Computed values

compound	space group	method	remark	result	observed
Mg3CrN4	#31	DFT (r2SCAN)	-	high-frequency dielectric constant 5.43; ionic part of the relative permittivity 5.53; refraction index 2.33; birefringence 0.088; electronic zero-frequency reflectivity R(0) 0.160; high-frequency polarizability α∞ 13.6 Å³ per formula unit	-
Ba3Rh(CN)3	P63/m	hybrid DFT (HSE06)	-	high-frequency dielectric constant 5.87; refraction index 2.42; birefringence 0.162; electronic zero-frequency reflectivity R(0) 0.173; high-frequency polarizability α∞ 32.0 Å³ per formula unit	-
K2YNb5O15	#65	DFT (r2SCAN)	has imaginary modes	high-frequency dielectric constant 5.41; refraction index 2.33; birefringence 0.153; electronic zero-frequency reflectivity R(0) 0.159; high-frequency polarizability α∞ 43.8 Å³ per formula unit; maximum polar LO phonon wavenumber 923 1/cm	-
ZnMnF4	#30	hybrid DFT (HSE06)	-	high-frequency dielectric constant 2.31; refraction index 1.52; birefringence 0.014; electronic zero-frequency reflectivity R(0) 0.043; high-frequency polarizability α∞ 5.29 Å³ per formula unit	-
wurtzite AlN	P63mc	DFT (r2SCAN)	-	high-frequency dielectric constant 4.20; ionic part of the relative permittivity 3.98; refraction index 2.05; birefringence 0.047; electronic zero-frequency reflectivity R(0) 0.118; high-frequency polarizability α∞ 2.56 Å³ per formula unit	electronic permittivity = 4.6, refractive index = 2.1 (infrared)
LaYO2Te	#107	hybrid DFT (HSE06)	-	high-frequency dielectric constant 6.05; refraction index 2.46; birefringence 0.246; electronic zero-frequency reflectivity R(0) 0.178; high-frequency polarizability α∞ 15.6 Å³ per formula unit	-
BaHCl	P4/nmm	DFT (r2SCAN)	-	high-frequency dielectric constant 3.39; ionic part of the relative permittivity 5.18; refraction index 1.84; birefringence 0.013; electronic zero-frequency reflectivity R(0) 0.088; high-frequency polarizability α∞ 7.42 Å³ per formula unit	-
M-ytterbium tantalate	-	r2SCAN and HSE06	-	high-frequency dielectric constant 4.19; ionic part of the relative permittivity 14.0; refraction index 2.05; birefringence 0.109; electronic zero-frequency reflectivity R(0) 0.118; high-frequency polarizability α∞ 8.77 Å³ per formula unit	-